Computed values

Crystal & Symmetry & System & Functional & Computed band gap [eV] \\
\hline
InPd4NiSn2 & Amm2 & - & DFT (PBEsol) & 0.00 \\
RuRhCo4 & C2/m & - & PBEsol+SOC & 0.00 \\
TaPtSi & Cmcm & - & MS-B86bl & 0.00 \\
Cs3In3P2 & R-3m & on the lattice of Cs3Ag3P2 & HSE06 hybrid DFT & 0.00 \\